crystal  case  method  remark  result
WCl₆* + SiH₃* → WCl₅* + SiH₃Cl* step on the (112) surface of tetragonal WSi₂ with Si termination  -  harmonic transition-state theory on RPBE//rev-vdW-DF2  no saddle, as the path falls straight to the products  lg(kf/s⁻¹) at 200 °C, site-normalised, unit coverages 7.9; lg(kf/s⁻¹) at 300 °C, site-normalised, unit coverages 8.4; lg(kf/s⁻¹) at 400 °C, site-normalised, unit coverages 8.7; log10 of the site-normalized backward rate constant in s⁻¹ at unit coverages, 300 °C 10.6
reaction Ti(N(CH3)2)4* + H* → Ti(N(CH3)2)3* + HN(CH3)2* on Si-terminated C54-TiSi2(111)  -  harmonic transition-state theory on optB88-vdW//rev-vdW-DF2  the same calculation in rev-vdW-DF2 missed its lab check on barriers; a lower path, on which other bonds change too, may exist; the barrier may be far too high, as the path may not begin at the reactant's lowest pose; only an estimate, as no saddle converged  lg(kf/s⁻¹) at 200 °C, site-normalised, unit coverages 2.5; lg(kf/s⁻¹) at 300 °C, site-normalised, unit coverages 4.8; lg(kf/s⁻¹) at 400 °C, site-normalised, unit coverages 6.3; log10 of the site-normalized backward rate constant in s⁻¹ at unit coverages, 300 °C 4.4
reaction Co(CH2CHCH2)(CO)3* → Co(CH2CHCH2)(CO)2* + CO* on Co/Si-terminated CoSi(100) precovered with 3.8 CO per nm²  1.56 nm² cell  harmonic transition-state theory on optB88-vdW//rev-vdW-DF2  the same calculation in rev-vdW-DF2 missed its lab check on clean surfaces' barriers; the barrier may be too high, as the path starts above the reactants' lowest state; an earlier saddle may be higher  log10(kf/s⁻¹) at 200 °C 9.4; log10(kf/s⁻¹) at 300 °C 10.3; log10(kf/s⁻¹) at 400 °C 10.9; log10 of the probability of reaction per impinging gas molecule at 300 °C, provided the layer does not block it 0.0
surface reaction CH₃C(C)CHC(C)CH₃_ads → CH₃C(C)CHC(C)CH₂_ads + H_ads on Ru(0001) with 3.9 × 10¹⁴ cm⁻² of preadsorbed O  1.02 nm² cell  harmonic transition-state theory on optB88-vdW//rev-vdW-DF2  the same calculation in rev-vdW-DF2 missed its lab check on clean surfaces' barriers; the layer rearranges into a higher form than its reference, and a lower one may exist  log10(kf/s⁻¹) at 200 °C 1.7; log10(kf/s⁻¹) at 300 °C 3.6; log10(kf/s⁻¹) at 400 °C 5.0; log10 of the site-normalized backward rate constant in s⁻¹ at unit coverages, 300 °C 8.6
the reaction CH3CH(CH3)OH* → CH3C(CH3)OH* + H* on Co(0001)  -  harmonic transition-state theory on optB88-vdW//rev-vdW-DF2  the same calculation in rev-vdW-DF2 missed its lab check on barriers  log10(kf/s⁻¹) at 200 °C 2.8; log10(kf/s⁻¹) at 300 °C 4.5; log10(kf/s⁻¹) at 400 °C 5.7; log10 of the site-normalized backward rate constant in s⁻¹ at unit coverages, 300 °C 7.1; base-10 logarithm of the reactive sticking coefficient at 300 °C -5.6
formation of TaF₄* and HF* from TaF₅* and H* on the nitrogen-terminated (101̄1) facet of ε-TaN  -  harmonic transition-state theory on optB88-vdW//rev-vdW-DF2  the same calculation in rev-vdW-DF2 missed its lab check on barriers; a lower path, on which other bonds change too, may exist; only an estimate, as no saddle converged; a reactant or product has no intact minimum  lg(kf/s⁻¹) at 200 °C, site-normalised, unit coverages -18.4; lg(kf/s⁻¹) at 300 °C, site-normalised, unit coverages -12.8; lg(kf/s⁻¹) at 400 °C, site-normalised, unit coverages -8.9
step in which adsorbed CH₃C(C)O and adsorbed O react to give adsorbed CH₂C(C)O and adsorbed OH on Mo(321)  -  harmonic transition-state theory on r2SCAN+rVV10//rev-vdW-DF2  the same calculation in rev-vdW-DF2 missed its lab check on barriers  lg(kf/s⁻¹) at 200 °C, site-normalised, unit coverages -1.1; lg(kf/s⁻¹) at 300 °C, site-normalised, unit coverages 1.2; lg(kf/s⁻¹) at 400 °C, site-normalised, unit coverages 2.9; log10 of the site-normalized backward rate constant in s⁻¹ at unit coverages, 300 °C 6.8
CH₃C* → CH₃* + C* on the Mo/N-terminated β-Mo₂N(001) surface  -  harmonic transition-state theory on RPBE//rev-vdW-DF2  -  log10(kf/s⁻¹) at 200 °C 6.2; log10(kf/s⁻¹) at 300 °C 7.6; log10(kf/s⁻¹) at 400 °C 8.6; log10 of the site-normalized backward rate constant in s⁻¹ at unit coverages, 300 °C 5.8
the reaction Al(N(CH3)2)3F* → Al(N(CH3)2)3* + F* on Al-terminated RuAl(100)  -  harmonic transition-state theory on RPBE//rev-vdW-DF2  -  log10(kf/s⁻¹) at 200 °C 10.2; log10(kf/s⁻¹) at 300 °C 10.8; log10(kf/s⁻¹) at 400 °C 11.2; log10 of the site-normalized backward rate constant in s⁻¹ at unit coverages, 300 °C 8.3
the reaction CHC* → C2* + H* on Rh(211)  -  harmonic transition-state theory on r2SCAN+rVV10//rev-vdW-DF2  the same calculation in rev-vdW-DF2 missed its lab check on barriers; the slab's lower magnetic state isn't used  log10(kf/s⁻¹) at 200 °C 3.4; log10(kf/s⁻¹) at 300 °C 5.2; log10(kf/s⁻¹) at 400 °C 6.4; log10 of the site-normalized backward rate constant in s⁻¹ at unit coverages, 300 °C 6.6
bond-breaking step that turns adsorbed SiH₃F into adsorbed SiH₂F plus hydrogen adatom on Si/Ti-terminated Ti₅Si₃(0001)  -  harmonic transition-state theory on rev-vdW-DF2  this method missed its lab check on barriers; the program warned about an electronic state; the saddle has no imaginary mode on a rigid slab; the barrier may be too low, as DFT didn't follow the whole path; it probably has a faster way to split; the saddle is mainly another motion than the bond's breaking  log10(kf/s⁻¹) at 200 °C 7.7; log10(kf/s⁻¹) at 300 °C 8.6; log10(kf/s⁻¹) at 400 °C 9.3; log10 of the site-normalized backward rate constant in s⁻¹ at unit coverages, 300 °C 0.1
step in which adsorbed (CH₃)₃CNH₂ and adsorbed O react to give adsorbed CH₃C(CH₂)(CH₃)NH₂ and adsorbed OH on W(110)  -  harmonic transition-state theory on optB88-vdW//rev-vdW-DF2  the same calculation in rev-vdW-DF2 missed its lab check on barriers  lg(kf/s⁻¹) at 200 °C, site-normalised, unit coverages -2.9; lg(kf/s⁻¹) at 300 °C, site-normalised, unit coverages -0.3; lg(kf/s⁻¹) at 400 °C, site-normalised, unit coverages 1.5; log10 of the site-normalized backward rate constant in s⁻¹ at unit coverages, 300 °C 6.7
reaction of adsorbed cyclo[CCH(O)CH₂CH₂CHCHCH₂CH₂] with adsorbed O to adsorbed cyclo[CCH(O)CH₂CH₂CCHCH₂CH₂] and OH on Ir(111)  -  harmonic transition-state theory on r2SCAN+rVV10//rev-vdW-DF2  the same calculation in rev-vdW-DF2 missed its lab check on barriers  lg(kf/s⁻¹) at 200 °C, site-normalised, unit coverages -1.9; lg(kf/s⁻¹) at 300 °C, site-normalised, unit coverages 0.8; lg(kf/s⁻¹) at 400 °C, site-normalised, unit coverages 2.7; log10 of the site-normalized backward rate constant in s⁻¹ at unit coverages, 300 °C -1.7
CHCHCHCCH* dissociation into CHCHCCH* and CH* on the Al-terminated θ-CuAl₂(001) surface  -  harmonic transition-state theory on r2SCAN+rVV10//rev-vdW-DF2  the same calculation in rev-vdW-DF2 missed its lab check on barriers  log10(kf/s⁻¹) at 200 °C -0.8; log10(kf/s⁻¹) at 300 °C 1.6; log10(kf/s⁻¹) at 400 °C 3.3; log10 of the site-normalized backward rate constant in s⁻¹ at unit coverages, 300 °C 2.2
the reaction AlClF* → AlF* + Cl* on Al/Ni-terminated NiAl(110)  -  harmonic transition-state theory on optB88-vdW//rev-vdW-DF2  the same calculation in rev-vdW-DF2 missed its lab check on barriers; the saddle has no imaginary mode on a rigid slab  log10(kf/s⁻¹) at 200 °C 5.7; log10(kf/s⁻¹) at 300 °C 7.0; log10(kf/s⁻¹) at 400 °C 7.8; log10 of the site-normalized backward rate constant in s⁻¹ at unit coverages, 300 °C 12.1
Rh(CH₂CHCH₂)(CO)₂(ads) → Rh(CH₂CHCH₂)(CO)(ads) + CO(ads) on mixed-terminated (Al/Rh) RhAl(110)  -  harmonic transition-state theory on RPBE//rev-vdW-DF2  -  log10(kf/s⁻¹) at 200 °C 10.9; log10(kf/s⁻¹) at 300 °C 11.3; log10(kf/s⁻¹) at 400 °C 11.5; log10 of the site-normalized backward rate constant in s⁻¹ at unit coverages, 300 °C 5.9; base-10 logarithm of the reactive sticking coefficient at 300 °C 0.0
decomposition of surface-bound Al(N(CH₃)₃) to an adsorbed aluminum atom and adsorbed N(CH₃)₃ on the copper (111) surface  -  harmonic transition-state theory on r2SCAN+rVV10//rev-vdW-DF2  the same calculation in rev-vdW-DF2 missed its lab check on barriers  log10(kf/s⁻¹) at 200 °C 3.4; log10(kf/s⁻¹) at 300 °C 5.2; log10(kf/s⁻¹) at 400 °C 6.4; log10 of the site-normalized backward rate constant in s⁻¹ at unit coverages, 300 °C 8.7
the reaction CHCC* → CH* + C2* on Si-terminated TaSi2(10-12)  -  harmonic transition-state theory on rev-vdW-DF2  this method missed its lab check on barriers; the surface itself rearranges  log10(kf/s⁻¹) at 200 °C -1.9; log10(kf/s⁻¹) at 300 °C 0.7; log10(kf/s⁻¹) at 400 °C 2.5
reaction SiN(CH3)2* → N(CH3)2* + Si* on Si-terminated hexagonal MoSi2(10-11)  -  harmonic transition-state theory on r2SCAN+rVV10//rev-vdW-DF2  the same calculation in rev-vdW-DF2 missed its lab check on barriers  log10(kf/s⁻¹) at 200 °C 2.8; log10(kf/s⁻¹) at 300 °C 4.4; log10(kf/s⁻¹) at 400 °C 5.6; log10 of the site-normalized backward rate constant in s⁻¹ at unit coverages, 300 °C 5.0
reaction Ni(iPr-amd)* → Ni* + iPr-amd* on Ni-terminated δ-Ni2Si(100) (axes b < a < c)  iPr-amd: N,N'-diisopropylacetamidinate  harmonic transition-state theory on RPBE//rev-vdW-DF2  -  log10(kf/s⁻¹) at 200 °C 10.9; log10(kf/s⁻¹) at 300 °C 11.2; log10(kf/s⁻¹) at 400 °C 11.5; log10 of the site-normalized backward rate constant in s⁻¹ at unit coverages, 300 °C 8.8
formation of AlF* and CH₃CH(CH₂)CH₃* from Al(CH₃CH(CH₂)CH₃)F* on the Al₃Ta(110) surface terminated by aluminum  -  harmonic transition-state theory on RPBE//rev-vdW-DF2  the saddle has no imaginary mode on a rigid slab  log10(kf/s⁻¹) at 200 °C 5.3; log10(kf/s⁻¹) at 300 °C 6.7; log10(kf/s⁻¹) at 400 °C 7.7; log10 of the site-normalized backward rate constant in s⁻¹ at unit coverages, 300 °C 10.8
Al(CH₃CH(CH₂)CH₃)3Br* + TiBr₃* → Al(CH₃CH(CH₂)CH₃)2Br* + Ti(CH₃CH(CH₂)CH₃)Br₃* on the Al-terminated Al₃Ti(110) surface  -  harmonic transition-state theory on RPBE//rev-vdW-DF2  the program warned about an electronic state  lg(kf/s⁻¹) at 200 °C, site-normalised, unit coverages 2.0; lg(kf/s⁻¹) at 300 °C, site-normalised, unit coverages 3.7; lg(kf/s⁻¹) at 400 °C, site-normalised, unit coverages 4.9
reaction NH* + O* → OH* + N* on Ru/Si-terminated CsCl-type RuSi(110)  -  harmonic transition-state theory on optB88-vdW//rev-vdW-DF2  the same calculation in rev-vdW-DF2 missed its lab check on barriers  lg(kf/s⁻¹) at 200 °C, site-normalised, unit coverages 1.6; lg(kf/s⁻¹) at 300 °C, site-normalised, unit coverages 3.7; lg(kf/s⁻¹) at 400 °C, site-normalised, unit coverages 5.1; log10 of the site-normalized backward rate constant in s⁻¹ at unit coverages, 300 °C 7.3
RhI* → Rh* + I* on the Si-terminated (011) facet of RhSi (MnP structure type, axes b < a < c)  -  harmonic transition-state theory on rev-vdW-DF2  this method missed its lab check on barriers  log10(kf/s⁻¹) at 200 °C 6.6; log10(kf/s⁻¹) at 300 °C 7.6; log10(kf/s⁻¹) at 400 °C 8.3; log10 of the site-normalized backward rate constant in s⁻¹ at unit coverages, 300 °C 12.6
the reaction CHCCHCHCC* → CHCCH* + CHCC* on Si-terminated IrSi(011) (axes b < a < c)  -  harmonic transition-state theory on rev-vdW-DF2  this method missed its lab check on barriers  log10(kf/s⁻¹) at 200 °C -6.0; log10(kf/s⁻¹) at 300 °C -2.5; log10(kf/s⁻¹) at 400 °C -0.1; log10 of the site-normalized backward rate constant in s⁻¹ at unit coverages, 300 °C 3.1
the reaction H2O* + Cl* → HCl* + OH* on Si-terminated Mo5Si3(110)  -  harmonic transition-state theory on rev-vdW-DF2  this method missed its lab check on barriers  lg(kf/s⁻¹) at 200 °C, site-normalised, unit coverages 4.9; lg(kf/s⁻¹) at 300 °C, site-normalised, unit coverages 6.1; lg(kf/s⁻¹) at 400 °C, site-normalised, unit coverages 6.9; log10 of the site-normalized backward rate constant in s⁻¹ at unit coverages, 300 °C 11.9
formation of SiCl₃* and iPr-amd* from SiCl₃N(C(CH₃)(NCH(CH₃)₂))(CH(CH₃)₂)* on the NiSi(111) surface terminated by Ni and Si atoms  iPr-amd: N,N'-diisopropylacetamidinate  harmonic transition-state theory on RPBE//rev-vdW-DF2  a lower, chelated state may have been missed; only an estimate, as no saddle converged; the reactant is unbound in this method, so this means little  log10(kf/s⁻¹) at 200 °C -2.7; log10(kf/s⁻¹) at 300 °C 0.1; log10(kf/s⁻¹) at 400 °C 2.0
cyclo[C(CH₂CH₃)(SiH₂)CHCHCHCH]* -> cyclo[C(CH₂CH₃)(SiH)CHCHCHCH]* + H* on Si-terminated CoSi₂(111)  -  harmonic transition-state theory on r2SCAN+rVV10//rev-vdW-DF2  the same calculation in rev-vdW-DF2 missed its lab check on barriers  log10(kf/s⁻¹) at 200 °C 11.8; log10(kf/s⁻¹) at 300 °C 12.3; log10(kf/s⁻¹) at 400 °C 12.6; log10 of the site-normalized backward rate constant in s⁻¹ at unit coverages, 300 °C 7.7
H loss from CH₃CH₂CH₃* to give CH₃CH₂CH₂* and H* on the Si-terminated (210) facet of HfSi (axis convention b < c < a)  -  harmonic transition-state theory on rev-vdW-DF2  this method missed its lab check on barriers  log10(kf/s⁻¹) at 200 °C 2.3; log10(kf/s⁻¹) at 300 °C 4.0; log10(kf/s⁻¹) at 400 °C 5.2; log10 of the site-normalized backward rate constant in s⁻¹ at unit coverages, 300 °C 9.0; base-10 logarithm of the reactive sticking coefficient at 300 °C -7.6
bond-breaking step that turns adsorbed AlClI into adsorbed AlI plus chlorine adatom on Al/Sc-terminated Al₃Sc(111)  -  harmonic transition-state theory on optB88-vdW//rev-vdW-DF2  the same calculation in rev-vdW-DF2 missed its lab check on barriers  log10(kf/s⁻¹) at 200 °C 10.2; log10(kf/s⁻¹) at 300 °C 10.6; log10(kf/s⁻¹) at 400 °C 10.9; log10 of the site-normalized backward rate constant in s⁻¹ at unit coverages, 300 °C 10.5
carbon-depositing step CNH* → NH* + C* on mixed hafnium/nitrogen-terminated HfN(100)  -  harmonic transition-state theory on r2SCAN+rVV10//rev-vdW-DF2  the same calculation in rev-vdW-DF2 missed its lab check on barriers; the program warned about an electronic state; the barrier may be too low, as DFT didn't follow the whole path  log10(kf/s⁻¹) at 200 °C -0.2; log10(kf/s⁻¹) at 300 °C 2.0; log10(kf/s⁻¹) at 400 °C 3.6; log10 of the site-normalized backward rate constant in s⁻¹ at unit coverages, 300 °C 4.7
loss of one H atom from adsorbed CH₃N(C)CH₂CN(CH₂)CH₃ to the Ni(111) surface, leaving CH₃N(C)CH₂CN(CH)CH₃* and H*  -  harmonic transition-state theory on RPBE//rev-vdW-DF2  -  log10(kf/s⁻¹) at 200 °C 8.1; log10(kf/s⁻¹) at 300 °C 9.1; log10(kf/s⁻¹) at 400 °C 9.8; log10 of the site-normalized backward rate constant in s⁻¹ at unit coverages, 300 °C 7.5